Computed values

Q: What does HSE06+D3(BJ) give for a Se vacancy with added F near the interface of amorphous HfO2 on monolayer WSe2 (1.6 Å into the monolayer WSe2 from interface 1) (remark: one site in one model; shallow levels aren't counted; includes a wider rearrangement of the stack; its depth differs with its charge)?
A: The stable charge state with the Fermi level at the conduction band minimum of monolayer WSe2 is -3 e.

Q: What does r2SCAN+rVV10 give for a vacuum-separated Hf0.5Zr0.5O2 (001) slab containing 6 cation planes and constructed from the non-centrosymmetric orthorhombic structure (space group Pca2_1) (polar axis c, Hf and Zr in alternate planes, 1×2 cell, with 2 × (OH⁻ added on the positive face and H⁺ added on the negative face), doped with 2 Nd for Hf and 1 O vacancy per 53 Å² cell, dopants in the middle layers) (remark: not checked against measurements; the doped film is only metastable; includes a rearrangement of a face)?
A: The Nd dopant solution energy vs. hexagonal Nd2O3 taken in and monoclinic HfO2 expelled is 0.037 eV per Nd.

Q: What does r2SCAN+rVV10 give for an S atom (bonded to H and C, and to 2 Ta of the surface) of intact adsorbed EtSH on bare Ta(110) (coverage 0.81 per nm²) (remark: at best metastable, as a reacted form is lower)?
A: The S–H bond length is 1.36 angstrom, the S–C bond length is 1.85 angstrom, the distance from adsorbate S to the bonded surface Ta atom is 2.50 angstrom and the z − z(top heavy atom of the adsorbate-free surface) is 2.1 angstrom.

Q: What does PBEsol on HSE06 geometries give for Pt in an interstitial position (Pt_i) in alpha-GaN (charge +1, spin 1/2, about C1 symmetry, nucleus: Ga with 4 N at 1.89 to 2.05 Å and 1 Pt at 2.48 Å, 2.48 Å from the atom with the most spin)?
A: The nuclear quadrupole coupling constant (NQCC) of gallium-69 is -29.5 MHz and the ∫(ρ↑ − ρ↓) dV over the atom's Voronoi cell is 0.008 electrons.

Task: estimate the PBEsol on HSE06 geometries result for a Ru-for-Ge substitution (Ru_Ge) in argutite (GeO2) (charge 0, spin 1, about D2h symmetry, nucleus: Ge with 6 O at 1.88 to 1.91 Å, 3.44 Å from the atom with the most spin, mean of 4 alike) (remark: the isotropic part lacks core polarization).
Answer: a_iso(⁷³Ge) 1.49 MHz and uniaxial part (A∥ − A_iso)/2 of the Ge-73 hyperfine tensor -0.03 MHz

Task: estimate the DFT-PBEsol result for the band of the antisymmetric W-F stretch of F bonded to W (one mode per cell) at the reacting site after the step WF6 → WF5* + F* on (2×2)-O/Ru(0001), 0.25 ML in hcp hollow sites (1.0 nm² cell) (remark: not checked against measurements; the product may have lower forms).
Answer: IR intensity per cell from the dynamic dipole normal to the surface 2.1 km/mol

Q: What does r2SCAN+rVV10 on rev-vdW-DF2 geometries give for an ordered monolayer of the phosphonic acid C12H11O3P (R-PO(OH)2 → RPO3H* + ½ H2, R = biphenyl-4-yl) on bare Au(111) substrate (remark: not checked against measurements; without the herringbone reconstruction; a small difference, which magnifies errors)?
A: The grafting energy per additional molecule between grafting densities of 3.43 and 3.92 nm⁻² (negative = favourable) is -1.8 eV and the grafting energy per additional molecule between grafting densities of 3.92 and 4.58 nm⁻² (negative = favourable) is -2.0 eV.

Q: What does transition-state theory on RPBE with PBEsol's prefactor give for a stepped Rh(100) surface with a single Au adatom at a close-packed step (remark: the same calculation in r2SCAN+rVV10 missed its lab check on barriers)?
A: The k_edge per path for hopping along the step foot (T = 25 °C) is 2.2e+07 s⁻¹, the k_edge per path for hopping along the step foot (T = 100 °C) is 2.3e+08 s⁻¹, the k_edge per path for hopping along the step foot (T = 250 °C) is 3.3e+09 s⁻¹ and the k_edge per path for hopping along the step foot (T = 400 °C) is 1.5e+10 s⁻¹.

Task: estimate the RPBE//r2SCAN+rVV10 result for the etch reaction ScF3(s) + 3 C2H6(g) → Sc(C2H5)3(g) + 3 HF(g) of bulk solid phase of ScF3 in Pm-3m (remark: only r2SCAN+rVV10 has a lab check's verdict).
Answer: overall reaction energy, normalised to the number of atoms removed 10.61 eV

Task: estimate the HISS result for O interstitial near the amorphous HfO2/amorphous SiO2 interface (1.0 Å into the amorphous HfO2 from interface 2, bonded to 2 Hf + 1 O at charge +2, bonded to 2 Hf + 1 Si at charge -2) (remark: one site in one model; a metastable level in HSE06; the defect moves or rebonds away from this site; not converged with the cell's size; the same calculation in HSE06 missed its lab check).
Answer: -1/-2 trap level above the valence band edge of amorphous HfO2 2.42 eV

Task: estimate the PBEsol ΔSCF on HSE06 geometries result for an O atom (bonded to 4 Al at 1.89 to 2.03 Å; 2.3 Å from the defect's centre; 3.1 Å into the amorphous Al2O3 from the interface at the N face (000-1) of Al0.25Ga0.75N) at an O vacancy (charge +2; 1.7 Å into the amorphous Al2O3 from the interface at the N face (000-1) of Al0.25Ga0.75N) in a stack of Al2O3 on Al0.25Ga0.75N(0001) (remark: atoms' shifts narrowly missed their lab check; one small model of the interface; the glass has partly ordered; includes a wider rearrangement of the stack).
Answer: defect-induced shift in the O 1s binding energy of the same atom 1.68 eV, O 1s initial-state shift referenced to the same atom without the defect 1.92 eV and final-state contribution to the O 1s core-level shift relative to the same atom without the defect -0.24 eV

Task: estimate the CCSD(T)//ωB97X-D3(BJ) result for the gas-phase ion-pair formation e⁻ + BCl2(NEt2) → BCl(NEt2)⁺ + Cl⁻ + e⁻ (remark: not checked against measurements).
Answer: thermochemical threshold at 0 K 7.79 eV

Task: estimate the r2SCAN+rVV10 result for Al0.67Sc0.33N in the zinc blende structure with P on 4.17% of anion sites (stress-free, one quasi-random Al32Sc16P2N46 cell).
Answer: V/N_cation 23.92 Å^3

Q: What does binary-encounter-Bethe (BEB) theory on G0W0 levels//ωB97X-D3(BJ) give for gaseous SnMe3(NHtBu) (name: (tert-butylamido)trimethyltin) (remark: not checked against measurements)?
A: The total electron impact ionisation cross-section at 70 eV is 28.7 Å², the total electron impact ionisation cross-section at 100 eV is 27.5 Å², the total electron impact ionisation cross-section at 200 eV is 21.4 Å², the total electron impact ionisation cross-section at 500 eV is 12.3 Å² and the total electron impact ionisation cross-section at 1000 eV is 7.39 Å².

Task: estimate the r2SCAN+rVV10 result for the etch step (*Ge)(*Si)(*SiH)Ge(OH) + H2O(g) + H2O(g) → (*Ge)(*SiH)Ge(OH)2 + *SiH + H2O(g) (H2O breaking the Ge-Si back bond, with a second H2O as the proton's relay) on (100)-oriented Si0.5Ge0.5 with a 2×1 surface whose dimer atoms each carry one H (at the Ge that starts bonded to O at 1.81, Si at 2.40, Si at 2.48 and Ge at 2.45 Å, whose 2.40 Å bond breaks, 1.22 nm² cell) (remark: its k-points omit Γ, so the gap may be too wide; one random arrangement of the alloy).
Answer: theoretical pre-reaction bandgap of the thin slab with surface states 1.65 eV, theoretical Eg of the thin slab at the TS, surface states included 1.51 eV and theoretical electronic band gap of the thin slab model at the end of the step, including surface states, with any evolved gas removed 1.74 eV

Q: What does r2SCAN+rVV10 give for an O atom (in HO2; bonded to H and O; donating an H bond to S) of reacted O3 (split into HO2 (with H from the slab, on S) and HOS (with SH from the slab, on Zn)) on zb-ZnS(110) with one H2S per outermost Zn, 1/3 dissociated into SH + H (coverage 0.82 per nm²) (remark: the surface is metastable, as it has a lower form; other products may be lower)?
A: The O–H bond length is 1.02 angstrom, the internuclear distance of the oxygen-oxygen bond is 1.46 angstrom, the H···S distance of the donated hydrogen bond is 2.01 angstrom and the z − z(top heavy atom of the adsorbate-free surface) is 1.1 angstrom.

Q: What does DFT-HSE06 give for O interstitial near the amorphous Al2O3/amorphous SiO2 interface (0.9 Å into the amorphous Al2O3 from interface 2, bonded to 4 Al at charge +2, bonded to 4 Al at charge -2) (remark: one site in one model; the defect moves or rebonds away from this site; not converged with the cell's size; a charge may be bound only by the small cell; this method missed its lab check)?
A: The effective correlation energy U for defect charge q = 0 is 1.48 eV.

Q: What does harmonic transition-state theory on optB88-vdW//rev-vdW-DF2 give for the bond-breaking step SiClCH3* → CH3* + SiCl* on the Mo/Si-terminated (110) slab of tetragonal MoSi2 (remark: the same calculation in rev-vdW-DF2 missed its lab check on barriers)?
A: The log10 of the rate constant of the forward reaction in s⁻¹ at 200 °C is 2.1, the log10 of the rate constant of the forward reaction in s⁻¹ at 300 °C is 3.9, the log10 of the rate constant of the forward reaction in s⁻¹ at 400 °C is 5.2 and the log10 of the site-normalized backward rate constant in s⁻¹ at unit coverages, 300 °C is 8.9.

Q: What does HSE06 on r2SCAN geometries give for a Zn atom (bonded to 4 O at 1.93 to 2.10 Å) in amorphous In-Ga-Zn oxide (In:Ga:Zn = 2:1:3) (defect-free, quenched sample 3) (remark: such values missed their lab check; a learned potential made the glass)?
A: The ⁶⁷Zn quadrupole coupling constant (C_Q) is 18.6 MHz.

Task: estimate the DFT-r2SCAN result for an O atom (bonded to 4 In; 2.96 Å from the defect) at an O vacancy holding one H (charge +1; as H on metal; the missing O was bonded to 1 In and 2 Ga; nearest metals Ga at 1.8 Å, In at 1.9 Å, Ga at 2.8 Å, Ga at 3.3 Å and Ga at 3.4 Å) in amorphous multicomponent oxide with In, Ga and Zn cations in a mole ratio of 2:3:1 (remark: not checked against measurements; a learned potential made the glass; without the cell's charged background, about 0.2 eV higher per unit of positive charge; with the core hole its sign may differ).
Answer: initial-state O 1s binding energy relative to the average for oxygen in the defect-free film 0.14 eV and O 1s binding energy shift without final-state effects, relative to the same atom in the absence of the defect 0.08 eV

Q: What does DFT-r2SCAN give for an O vacancy with added NH near the interface of amorphous SiO2 on amorphous InGaZnO4 (model 2) (1.3 Å into the amorphous InGaZnO4 from interface 2) (remark: one site in one model; a lower structure may be missing; the passivant doesn't stay bonded at the defect; the defect moves or rebonds away from this site; includes a wider rearrangement of the stack; an unsure charge correction; not checked against measurements)?
A: The NH binding energy Eb (vs. free radical, positive = bound, EF at a-InGaZnO4 midgap) is 3.91 eV.

Q: What does ωB97M-V/SMD//B3LYP-D4 give for the Si-C bond of SiF3-C6H5 cleaved by water in aqueous solution (a cluster model of an as-made or plasma-treated low-k film) (3 further explicit waters, in pure water, associative path) (remark: this method missed its lab check)?
A: The electronic energy of the pre-reaction complex with respect to the separated reactants is -27.1 kJ mol⁻¹, the relative electronic energy of TS1 (Si–O bond forming, separated reactants = 0) is -26.9 kJ mol⁻¹, the electronic energy of the adduct intermediate relative to the separated reactants is -38.8 kJ mol⁻¹, the ΔEel(TS2, Si–C cleavage + 3 H transfers) vs. separated reactants is 84.5 kJ mol⁻¹ and the ΔEel(separated reactants → product complex) is -120.2 kJ mol⁻¹.

Q: What does r2SCAN on r2SCAN+rVV10 geometries give for a surface N atom (bonded to H and Si, and to Si of the adsorbate; donating an H bond to N; level with the adsorbate-free surface's top heavy atom) beside the adsorbed product of the step N-H* + SiH3(NSi2H6) → N-SiH2(NSi2H6)* + H2 on β-Si3N4(0001) with 6.0 NH2 and 6.0 NH per nm² (coverage 0.67 per nm²) (remark: the product may have lower forms)?
A: The ground-state Bader charge of N is -2.03 e and the Bader atomic charge q(N) in the core-hole final state, hole charge counted is -1.60 e.

Task: estimate the r2SCAN with HSE06 band edges result for a Ni-for-Ga substitution (Ni_Ga) in CuAu-ordered AlGaAs2 (an ordered alloy, in the growth that favours it most, with chemical potentials relative to the elements of -0.36 eV for Ni and -0.67 eV for Ga) (remark: the defect may not keep this charge in a larger cell; not checked against measurements).
Answer: defect formation energy ΔHD,q (q = +2, EF = EV) 1.87 eV and defect formation energy ΔHD,q (q = +1, EF = EV) 1.68 eV

Task: estimate the DFT-r2SCAN result for chlorine incorporated in place of oxygen in an amorphous oxide of In, Ga and Zn in the atomic ratio 3:1:1 (remark: a learned potential made the glass; not checked against measurements; some of the neutral vacancies are shallow in r2SCAN, and may ionise in a larger cell).
Answer: standard deviation over sites of the Fermi level, counted upwards from the conduction band minimum, at which the ion takes two electrons and parts into a neutral O vacancy and a distant ion (charge +1) 0.40 eV

Task: estimate the r2SCAN+rVV10//rev-vdW-DF2 result for Ti(CH3)2Cp2 adsorbed on Si-terminated C54-TiSi2(111) precovered with 8.8 Cl per nm² (1.82 nm² cell) (remark: the same calculation in rev-vdW-DF2 missed its lab check on clean surfaces; the surface itself rearranges; the layer rearranges into a lower form than its reference; may include a further rebuilding of the surface; it binds differently on the clean surface).
Answer: ΔΔE_ads vs. clean surface (positive = weaker binding) -0.15 eV

Task: estimate the transition-state theory on r2SCAN+rVV10 result for the reaction N2H4(g) → NH2* + NH2* (dissociative adsorption; NH2 goes to the Al atom and NH2 to the N atom) at two top atoms that face each other across a trough (bare Al and bare N) on bare (10-10) face of AlN (1.23 nm² cell) (remark: this method missed its lab check on barriers).
Answer: log10 of the reaction rate per free site (s⁻¹) from the gas phase at 1 Torr and 1100 °C 3.5, log10 of the reaction rate per free site (s⁻¹) from the gas phase at 1 Torr and 1350 °C 3.6, log10 of the reaction rate per free site (s⁻¹) from the gas phase at 1 Torr and 1600 °C 3.6, log10(k/s⁻¹) from the adsorbed state at 1100 °C 6.0, log10(k/s⁻¹) from the adsorbed state at 1350 °C 7.4 and log10(k/s⁻¹) from the adsorbed state at 1600 °C 8.5

Task: estimate the DFT-r2SCAN result for C_O near the a-HfO2/a-InGa3Zn2O8 interface (6.8 Å into the amorphous InGa3Zn2O8 from interface 2) (remark: one site in one model; one charge is only metastable; the glass itself may hold the carrier; includes a wider rearrangement of the stack; an unsure charge correction; its depth differs with its charge; the same calculation in HSE06 missed its lab check).
Answer: +4/+3 trap level above the valence band edge of amorphous InGa3Zn2O8 2.56 eV

Q: What does rev-vdW-DF2//r2SCAN+rVV10 give for SiO2(0001) (α-quartz, initially bare, Si-O-Si terminated) after O → 2 Cl substitution at 1.4 sites/nm² (1.44 nm² cell) (remark: a rebuilt layer, which a real surface needn't reach)?
A: The E_vac(modified) − E_vac(unmodified), each relative to the potential deep in the slab is 0.00 eV.

Task: estimate the ωB97M-V/SMD//B3LYP-D4 result for H3PO4-mediated aqueous-phase cleavage of the Si-O bond at SiF2-O in the ring SiF2O(SiH2O)3, standing for SiO2 (3 further explicit waters, etchant at 1 mol/L, associative path) (remark: this method missed its lab check; a structure keeps a stray imaginary mode).
Answer: Eel(TS2, H transfer) − Eel(separated reactants) -20.2 kJ mol⁻¹

Task: estimate the r2SCAN+rVV10 result for one Ca atom on free-standing monolayer 1H-WSe2 with O in place of one Se of the upper face (remark: not checked against measurements; assumes that the spin changes freely).
Answer: activation energy for passing through the sheet from above, starting from the landing site 4.59 eV and through-sheet diffusion barrier from below, starting at the landing site 3.56 eV

Q: What does DFT-r2SCAN give for an O atom (bonded to 4 Zn; 3.32 Å from the defect) at an O vacancy (charge +2; the missing O was bonded to 1 Ga and 3 Zn; nearest metals Zn at 1.8 Å, Zn at 2.1 Å, Zn at 2.3 Å, Ga at 2.5 Å and Zn at 3.2 Å) in amorphous Ga-Zn oxide (Ga:Zn = 1:5) (remark: not checked against measurements; a learned potential made the glass; without the cell's charged background, about 0.2 eV higher per unit of positive charge; with the core hole its sign may differ)?
A: The initial-state O 1s binding energy relative to the average for oxygen in the defect-free film is 0.79 eV and the O 1s binding energy shift without final-state effects, relative to the same atom in the absence of the defect is 0.41 eV.